[r²SCAN+rVV10] La6Ge2SbTe3 (C2/m): magnetic moment = 0.00 μB/atom
[r²SCAN] Ir3Y2Si4 (Cmce): magnetic moment = 0.00 μB/atom
[r²SCAN] TmLaO3 (Pnma) (remark: 4f moments left out): magnetic moment = 0.00 μB/atom
[r²SCAN] AgTi8O12(SO4)7 (P1): magnetic moment = 0.00 μB/atom
[r²SCAN] SrMgO2 (P4/mmm): magnetic moment = 0.00 μB/atom
[r²SCAN] La3Cr2N6 (I4/mmm): magnetic moment = 0.00 μB/atom
[r²SCAN] VHf24Ge15 (Imm2): magnetic moment = 0.04 μB/atom
[r²SCAN] HgAg2GeTe2S2 (P1): magnetic moment = 0.00 μB/atom
[r²SCAN+rVV10] B2 ScAl (Pm-3m): magnetic moment = 0.00 μB/atom
[r²SCAN+rVV10] CdTa2O6 (Pbcn): magnetic moment = 0.00 μB/atom
[r²SCAN+rVV10] Tl2HgTe (R-3m): magnetic moment = 0.00 μB/atom
[r²SCAN+rVV10] CaBi3O6 (R-3): magnetic moment = 0.00 μB/atom